{"formula": "stibnite (S3Sb2)", "case": "Ru_i", "xc": "HSE06 hybrid DFT", "remark": "a lower state may be missing; this method missed its lab check", "lowest stable charge [e]": -4}
{"formula": "alpha-quartz GeO2", "case": "(V_O + Al_Ge) complex, in its lowest form at each charge", "xc": "HSE06 hybrid DFT", "remark": "not checked against measurements", "relaxation volume (charge 0) [Å³]": 3.3}
{"formula": "baddeleyite (O2Zr)", "case": "(Si_Zr + Al_Zr) complex, charge -1, atom: Si with 4 O at 1.65 to 1.67 Å, part of the defect", "xc": "r2SCAN meta-GGA", "Bader charge of Si (ground state) [e]": 3.16}
{"formula": "bare β-Ga2O3(010)", "case": "surface Ga atom (bonded to 3 O, and to Cl of the adsorbate; 0.1 Å below the adsorbate-free surface's top heavy atom; Ga-O 1.80 to 1.88 Å, Ga-adsorbate Cl 2.27 Å) beside reacted SiHCl3 (split into Cl2HSi (on Ga and O) and Cl (on Ga)), coverage 0.73 per nm²", "xc": "PBEsol ΔSCF on r2SCAN+rVV10 geometries", "remark": "its lab check passed, but had no case like this; the surface is metastable, as it has a lower form; other products may be lower", "core-level Ga 2p3/2 binding-energy shift (relative to the substrate's own line) [eV]": 0.96}
{"formula": "CH3 adsorbed on Si-terminated MnP-type RhSi(011) (axes b < a < c) precovered with 8.8 CH3 per nm²", "case": "1.58 nm² cell", "xc": "r2SCAN+rVV10//rev-vdW-DF2", "remark": "the same calculation in rev-vdW-DF2 missed its lab check on clean surfaces; the layer rearranges into a lower form than its reference; the search may have missed a lower arrangement of the layer", "adsorption energy (negative if bound) [eV]": -1.33, "change in adsorption energy from the clean surface (positive if weaker) [eV]": 1.26}
{"formula": "amorphous Al2O3 on amorphous In3GaZn2O8", "case": "O atom (bonded to 3 Al at 1.79 to 1.85 Å; 2.6 Å from the defect's centre; 3.0 Å into the amorphous Al2O3 from the interface) at an O vacancy (charge +2; 2.1 Å into the amorphous Al2O3 from the interface) in a stack", "xc": "PBEsol ΔSCF on HSE06 geometries", "remark": "atoms' shifts narrowly missed their lab check; one small model of the interface; includes a wider rearrangement of the stack; atoms move off their sites", "core-level O 1s binding-energy shift (relative to the mean line inside the amorphous Al2O3 without the defect) [eV]": 0.67, "initial-state part of the O 1s shift (relative to the mean line inside the amorphous Al2O3 without the defect) [eV]": 0.81, "final-state (screening) part of the O 1s shift (relative to the mean line inside the amorphous Al2O3 without the defect) [eV]": -0.14}
{"formula": "amorphous InZnO_x (In/Zn = 2/1)", "case": "O atom (bonded to 4 In; to 4 In and 1 Zn without the defect; 3.73 Å from the defect) at interstitial H (charge +1; as a hydroxyl; nearest metals In at 2.6 Å, In at 2.7 Å, In at 2.8 Å, In at 2.9 Å and In at 3.0 Å)", "xc": "LAK on r2SCAN geometries", "remark": "such values missed their lab check; a learned potential made the glass", "quadrupole coupling C_Q of ¹⁷O [MHz]": 1.35}
{"formula": "adsorbate-free RuO2(110)", "case": "ordered monolayer of the sulfonic acid C12H26O3S (R-SO3H → RSO3* + H*, R = dodecyl, H* on a surface anion), 5.1 molecules per nm², 2 per cell", "xc": "rev-vdW-DF2", "remark": "this kind of calculation missed its lab check; r2SCAN+rVV10's magnetism here may be an artefact; such changes were mostly too negative; not every molecule is bonded to the surface; protons moved, so the layer isn't quite the equation's product; without spin, though the layer may be magnetic", "change in work function on coating [eV]": -1.02}
{"formula": "outward diffusive transport of B at the mixed Si–Ti termination of TiSi(210)", "case": "axes b < c < a, 1.0 B atoms/nm², from its most stable site up to 2.15 Å deep to that on the surface", "xc": "r2SCAN+rVV10 on rescaled rev-vdW-DF2 geometries", "remark": "not checked against measurements; run without spin, though it may be magnetic; a host atom moved far off its site; the saddle leads to a state with a displaced host atom", "overall barrier (without zero-point energy) [eV]": 2.16}
{"formula": "the reaction HCOOH* → CHOH* + O* on Ir(211) precovered with 1.8 CH2CHCH2 per nm²", "case": "1.09 nm² cell", "xc": "harmonic transition-state theory on rev-vdW-DF2", "remark": "this method missed its lab check on clean surfaces' barriers; any barrier to entering the layer is left out", "log10 of the reaction probability per collision from the gas (300 °C, if the layer doesn't block it)": -1.6}
{"formula": "amorphous Si3N4 surface terminated with 4.3 NH2 and 4.3 NH per nm²", "case": "etch step (*N)SiF3 + HCl(g) → *NH + SiClF3(g) (HCl breaking the last Si-N back bond; once the site has reacted with 2 HF), at the Si that starts bonded to F at 1.57, F at 1.58, F at 1.59 and N at 1.68 Å, whose 1.68 Å bond breaks, 1.16 nm² cell", "xc": "HSE06-D3(BJ)//r2SCAN+rVV10", "remark": "not checked against measurements; a better way to the gas may need less; its edge-sharing tetrahedra may be unusually reactive; one patch of a glass that a learned potential made; one site of one small amorphous model; the reference surface relaxed to a lower form; the surface is metastable, as it has a lower form", "desorption energy of the gaseous product [eV]": 0.25}
{"formula": "[Sr(C5H7O2)(OH)(H2O)5](aq)", "case": "distorted dodecahedral, singlet, ligand bound by 2 carbonyl O; ligand, in any protonation state: acetylacetonate", "xc": "B3LYP-D4/C-PCM with no outer waters", "highest harmonic wavenumber [cm-1]": 3849}
{"formula": "Al2Pt", "sg": "Fm-3m", "case": "B_i, most stable site, B takes a site of Pt and pushes that atom out, B next to 8 Al, host Pt displaced off the lattice sites", "xc": "r2SCAN meta-GGA", "Bader charge of B [e]": -3.01, "Bader volume of B [Å³]": 24.3}
{"formula": "In(OH)2(H2O)-PH2 + H2O2 reaction in water (In–P bond oxidation, cluster model of InP)", "case": "no further explicit waters, etchant at 1 mol/L, multistep oxidation", "xc": "PBE0-D3(BJ)/SMD//B3LYP-D4", "remark": "this method missed its lab check; B3LYP-D4 and ωB97M-V disagree, so the saddle may be misplaced; the metal has fewer neighbors than in many solids, so may react far more easily than its film; the metal may hold too few waters; ωB97M-V's barriers on metals are below measured ones", "Gibbs energy barrier at 25 °C (largest rise from the reactants or any minimum reached first) [kJ/mol]": 113.1, "log10 of the Eyring rate per bond in s⁻¹ (25 °C, 1 mol/L of etchant)": -7.0}
{"formula": "adsorbed Si atom on C11b WSi2(112) with Si termination", "case": "top atoms shifted to the lowest form found in the cut's own cell", "xc": "RPBE + transition-state theory with r2SCAN vibrations", "remark": "the same calculation in r2SCAN missed its lab check on pure metals' adatoms; this form of the face wouldn't be stable in equilibrium", "log10 of the defect's own diffusion coefficient in cm²/s at 300 °C (across [11-1])": -6.4}
{"formula": "product complex of the gas-phase protolysis MnCp2 + CH3SH → Mn(CH3S)Cp + CpH", "case": "sextet", "xc": "PBE0-D3(BJ)//ωB97X-D3(BJ)", "remark": "not checked against measurements; a ground state's spin is unsure", "enthalpy at 298 K relative to the separated reactants [kJ/mol]": -17.2}